At the GGA-PBE level, a neutral vacant aluminum site (Va_Al) in zinc-blende AlSb (simulation box of 32 atoms) shows an average displacement of first-nearest-neighbor atoms away from the defect site of -0.203 Å and a maximum atomic displacement in the host lattice of 0.203 Å.
According to GGA-PBEsol, the baddeleyite TiO2 (100) surface (4.7 Å thick film) has a surface formation energy of 1.1 J/m². As measured, TiO2 (rutile, P42/mnm) has a mean surface energy of 2.2 J/m² (calorimetry).
According to GGA-PBEsol, the rhombohedral Sr2N (11-20) surface (space group R-3m) (7.6 Å thick film) (remark: doubtful: the gap is so narrow that the bands may be crossed or inverted) has a theoretical bandgap energy of 0.1 eV.
At the WC level, the rhombohedral AuCu3O2 (0001) surface (space group R-3m) (11.6 Å thick film) shows an electron affinity of 5.2 eV.
According to GGA-PBE, the (111) surface of antifluorite Rb2S (space group Fm-3m) (9.0 Å film) has a surface formation energy of 0.1 J/m².
At the GGA-PBEsol level, the (110) surface of L10 NiFe (space group P4/mmm) (5.3 Å film) shows a mean density of states in a window of roughly ±0.2 eV centred on E_F of 1.027 states/eV per atom, a spin polarization around the Fermi energy of -65.01 % and a largest on-site spin moment of 2.954 Bohr magnetons.
At the r2SCAN+D3(BJ) level, a neutral vacant selenium site (Va_Se) (next to 3 Ta) in trigonal TaSnSe4 (space group P-3m1) (24-atom cell, chemical potentials of the pure elements) shows a ΔE_f of 2.4 eV.
At the r²SCAN level, neutral lithium at an interstitial site (Li_i) in tetragonal ordered Sn0.0625Ge0.0625Si0.875 (space group P-42m) (32-atom cell, chemical potentials of the pure elements) (remark: doubtful: it includes the strain energy of another functional's geometry) shows a ΔE_f of 0.2 eV.
According to HSE, trigonal ordered Na0.5Li2.5P (space group P3m1) has a theoretical minimum direct band gap of 2.416 eV.
According to r²SCAN, a neutral S vacancy (next to 2 Nb and 1 W) in a sheet of NbW2S6 (27-atom cell) (remark: doubtful) has a work function of 6.0 eV.
At the revPBE level, the (110) surface of rock-salt ScN (space group Fm-3m) (4.7 Å film) shows a mean density of states in a window of roughly ±0.2 eV centred on E_F of 0.284 states/eV per atom.
According to r²SCAN, rhombohedral ordered ZnSe0.2Te0.8 (space group R3m) has a formation energy from the elements of -0.6 eV atom⁻¹.